Computed values

Crystal, Space group, Case, Functional, Remark, Result
clean Rh(111), -, "ordered monolayer of the phosphonic acid C11H25O4P (R-PO(OH)2 → RPO3H* + ½ H2, R = 11-hydroxyundecyl), grafting density 4.6 molecules/nm², 2 per simulation cell", r2SCAN+rVV10 on rev-vdW-DF2 geometries, not checked against measurements, "per-molecule reaction energy ΔEr (from the uncoated surface and gaseous reactant, ΔEr < 0 favorable) -2.69 eV; surface work function prior to functionalisation 5.25 eV"
AlN, -, "silicon–hafnium complex (Si_Al–Hf_Al), charge -1, spin 1/2, about Cs symmetry, nucleus: N with 1 Si at 1.85 Å, 3 Al at 1.86 to 1.93 Å and 1 Hf at 2.93 Å, 2.93 Å from the atom with the most spin", HSE06, -, p-projected spin magnetization within the atom's PAW sphere 0.017 electrons
interstitial O near the interface of amorphous Al2O3 on amorphous InGaZnO4, -, "0.9 Å into the amorphous Al2O3 from interface 2, bonded to 2 O at charge +2, bonded to 3 Al at charge -2", r2SCAN, one site in one model; a metastable level in HSE06; the glass itself may hold the carrier; the same calculation in HSE06 missed its lab check, thermodynamic transition level ε(-1/-2) relative to the valence band maximum of amorphous InGaZnO4 1.07 eV
Al3Ni2, "P-3m1, no. 164", "D513, (11-20) plane sheared toward [0001], other stresses relaxed", PBEsol, "the same calculation in r2SCAN missed its lab check; the indices depend on the axes' setting, which may be turned 180° about c from the usual one", theoretical shear strength at the first true-stress peak 13.3 GPa
Mo5Si3, "I4/mcm, no. 140", "W5Si3 prototype, fully relaxed shear in the (110)[001] slip system", r2SCAN, -, small-strain shear modulus 115 GPa
amorphous InGaZnO4 with 6.9 OH/nm², -, "band of the bend of OH bonded to Ga and In (the 4th highest in wavenumber of 4 such; 2 modes per cell) at the reacting site after the step O-H* + WF6 → O-WF5* + HF, 1.2 nm² surface cell", rev-vdW-DF2, "such values missed their lab check in r2SCAN+rVV10; one small patch, and a learned potential made the glass; the product may have lower forms", ω_harm (intensity-weighted mean) 465 cm-1
"Si0.5Ge0.5(100) with the buckled-dimer p(2×2) reconstruction, originally bare, with an adsorbed Br density of 8.2 atoms nm⁻²", -, "removal of one surface atom as GeBr4(g), 1.23 nm² supercell", RPBE//r2SCAN+rVV10, "not checked against measurements; a rebuilt layer, which a real surface needn't reach; an upper bound; one random arrangement of the alloy", "lowest removal energy found among the sites, with any ligands supplied by the surface 2.34 eV"
Ge(110) with a monolayer of H (one on each outermost Ge atom), -, "etch step (*Ge)(*GeH)2Ge• + PF5(g) → (*Ge)(*GeH)2GeF + PF4(g) (the dangling bond taking F from PF5), cell area 1.36 nm²", RPBE//r2SCAN+rVV10, "not checked against measurements; a state is metallic, and so sensitive to the k-mesh", binding energy of the reactant to the surface (negative if bound) 0.39 eV
F-43m SiGe host with oxygen incorporated at 3.12% of the germanium lattice positions (7.3×10²⁰ cm⁻³), -, "ordered alloy, periodic array of neutral dopants, at the undoped r2SCAN lattice, site symmetry mm2, no spin-orbit coupling", r2SCAN, not checked against measurements, impurity scattering potential for electrons (rms matrix element times cell volume) at q = 0.57 Å⁻¹ and 0.04 eV from the conduction band edge 16 eV Å³
"the aqueous conversion of [Mn(C2H8N2)2(H2O)2]²⁺ (octahedral, sextet, ligand bound by 4 amine N) to [Mn(C2H8N2)2(H2O)]²⁺ (trigonal bipyramidal, sextet, ligand bound by 4 amine N)", -, "balanced by liquid water; ligand, in any protonation state: ethylenediamine", LC-ωPBE-D3(BJ)/SMD//B3LYP-D4 with no outer waters, not checked against measurements, ΔG° at 25 °C 4.6 kJ mol⁻¹
amorphous In-Ga-Zn-O (In:Ga:Zn = 3:1:2), -, "Zn atom (bonded to 4 O; 4.00 Å from the defect) at an O vacancy holding one H (charge -1; as H on metal; the missing O was bonded to 1 In, 1 Ga and 2 Zn; nearest metals Ga at 2.0 Å, Zn at 2.1 Å, Zn at 2.1 Å, In at 2.5 Å and Ga at 3.3 Å)", HSE06 on r2SCAN geometries, "such values missed their lab check; a learned potential made the glass; it may ionize in a larger cell; metals trap two of the electrons, and in HSE06 such forms are almost never as stable as charge +1", ⁶⁷Zn NQCC (C_Q) 22.3 MHz
"amorphous Si2N2O with NH2, OH and NH surface densities of 1.7, 3.4 and 3.4 nm⁻², respectively", -, "etch step (*NH)(*O)Si(OH)2 + H2O(g) → (*O)Si(OH)3 + *NH2 (H2O breaking the Si-N back bond; once the site has reacted with 1 H2O), Si site with initial Si-O bond lengths of 1.62, 1.63 and 1.66 Å and Si-N of 1.71 Å, cleavage of the 1.71 Å bond, 1.18 nm² surface cell", RPBE//r2SCAN+rVV10, "not checked against measurements; one patch of a glass that a learned potential made; one site of one small amorphous model; the surface is metastable, as it has a lower form", binding energy of the reactant to the surface (negative if bound) -0.43 eV; reaction energy at the most favourable site found (product relative to separated reactants) 1.24 eV